Q: What does r²SCAN give for a Zn atom (bonded to 4 O at 1.96 to 2.13 Å) in amorphous In-Zn oxide (In:Zn = 1:3) (defect-free, quenched sample 4) (remark: such values missed their lab check; a learned potential made the glass)?
A: The nuclear quadrupole coupling constant C_Q of ⁶⁷Zn is 23.1 MHz and the EFG asymmetry parameter η is 0.28.

Task: estimate the LAK on r²SCAN geometries result for a Zn atom (bonded to 4 O at 1.92 to 2.02 Å) in a-GaZnO (Ga:Zn = 1:5) (defect-free, quenched sample 2) (remark: such values missed their lab check; a learned potential made the glass).
Answer: nuclear quadrupole coupling constant C_Q of ⁶⁷Zn 14.9 MHz

Q: What does HSE06 on r²SCAN geometries give for a Zn atom (bonded to 4 O at 1.88 to 2.01 Å) in In-Ga-Zn oxide (amorphous, 2:1:1 metal atomic ratio) (defect-free, quenched sample 4) (remark: such values missed their lab check; a learned potential made the glass)?
A: The nuclear quadrupole coupling constant C_Q of ⁶⁷Zn is -25.8 MHz.

Task: estimate the LAK on r²SCAN geometries result for a Zn atom (bonded to 4 O at 1.84 to 2.06 Å) in InGaZnO$_4$ in the amorphous state (defect-free, quenched sample 1) (remark: such values missed their lab check; a learned potential made the glass).
Answer: nuclear quadrupole coupling constant C_Q of ⁶⁷Zn -27.8 MHz

Task: estimate the LAK on r²SCAN geometries result for a Zn atom (bonded to 4 O; 3.65 Å from the defect) at interstitial H (charge +1; as a hydroxyl; nearest metals Zn at 2.4 Å, Zn at 2.5 Å, Zn at 2.7 Å, Ga at 2.9 Å and In at 2.9 Å) in amorphous In-Ga-Zn oxide (In:Ga:Zn = 1:3:6) (remark: such values missed their lab check; a learned potential made the glass).
Answer: nuclear quadrupole coupling constant C_Q of ⁶⁷Zn 20.3 MHz

Q: What does LAK on r²SCAN geometries give for a Zn atom (bonded to 4 O at 1.90 to 2.00 Å) in In-Ga-Zn oxide (amorphous, 1:3:2 metal atomic ratio) (defect-free, quenched sample 1) (remark: such values missed their lab check; a learned potential made the glass)?
A: The nuclear quadrupole coupling constant C_Q of ⁶⁷Zn is -18.1 MHz.

Task: estimate the LAK on r²SCAN geometries result for a Zn atom (bonded to 4 O; 3.13 Å from the defect) at interstitial H (charge -1; as a hydroxyl; nearest metals Zn at 2.3 Å, Zn at 2.6 Å, Zn at 2.6 Å, Zn at 2.6 Å and Zn at 2.7 Å) in a-InZnO (In:Zn = 1:2) (remark: such values missed their lab check; a learned potential made the glass; it may ionize in a larger cell; metals trap two of the electrons, and in HSE06 such forms are almost never as stable as charge +1).
Answer: nuclear quadrupole coupling constant C_Q of ⁶⁷Zn 27.8 MHz

Q: What does LAK on r²SCAN geometries give for a Zn atom (bonded to 3 O; 2.45 Å from the defect) at interstitial H (charge -1; as a hydroxyl; nearest metals Ga at 2.3 Å, Zn at 2.4 Å, Zn at 2.5 Å, Ga at 2.6 Å and In at 2.8 Å) in In-Ga-Zn oxide (amorphous, 1:1:2 metal atomic ratio) (remark: such values missed their lab check; a learned potential made the glass; metals trap two of the electrons, and in HSE06 such forms are almost never as stable as charge +1; includes a lasting rearrangement of the glass)?
A: The nuclear quadrupole coupling constant C_Q of ⁶⁷Zn is 52.7 MHz.

Q: What does r²SCAN give for a Zn atom (bonded to 5 O; 3.33 Å from the defect) at interstitial H (charge -1; as H on metal; nearest metals In at 1.9 Å, In at 1.9 Å, In at 2.5 Å, In at 2.8 Å and Zn at 3.3 Å) in In-Ga-Zn oxide (amorphous, 5:1:3 metal atomic ratio) (remark: such values missed their lab check; a learned potential made the glass; usually not the lowest form at this charge)?
A: The nuclear quadrupole coupling constant C_Q of ⁶⁷Zn is -23.1 MHz and the EFG asymmetry parameter η is 0.78.

Task: estimate the r²SCAN result for a Zn atom (bonded to 4 O and 1 H; to 5 O without the defect; 1.87 Å from the defect) at an O vacancy holding one H (charge -1; as H on metal; the missing O was bonded to 1 In, 1 Ga and 2 Zn; nearest metals Zn at 2.0 Å, In at 2.1 Å, Zn at 2.3 Å, Ga at 2.4 Å and Zn at 2.9 Å) in In-Ga-Zn oxide (amorphous, 5:1:6 metal atomic ratio) (remark: such values missed their lab check; a learned potential made the glass; it may ionize in a larger cell; metals trap two of the electrons, and in HSE06 such forms are almost never as stable as charge +1).
Answer: nuclear quadrupole coupling constant C_Q of ⁶⁷Zn -13.0 MHz and EFG asymmetry parameter η 0.52

Q: What does LAK on r²SCAN geometries give for a Zn atom (bonded to 4 O at 1.92 to 2.01 Å) in In-Ga-Zn oxide (amorphous, 3:1:1 metal atomic ratio) (defect-free, quenched sample 3) (remark: such values missed their lab check; a learned potential made the glass; the sign means little, as η is near 1)?
A: The nuclear quadrupole coupling constant C_Q of ⁶⁷Zn is -14.5 MHz.

Task: estimate the HSE06 on r²SCAN geometries result for a Zn atom (bonded to 5 O; to 4 O without the defect; 2.14 Å from the defect) at interstitial H (charge -1; as a hydroxyl; nearest metals Zn at 2.2 Å, Zn at 2.4 Å, In at 2.6 Å, In at 2.6 Å and In at 2.7 Å) in a-InZnO (In:Zn = 1:1) (remark: such values missed their lab check; a learned potential made the glass; metals trap two of the electrons, and in HSE06 such forms are almost never as stable as charge +1; includes a lasting rearrangement of the glass).
Answer: nuclear quadrupole coupling constant C_Q of ⁶⁷Zn 15.2 MHz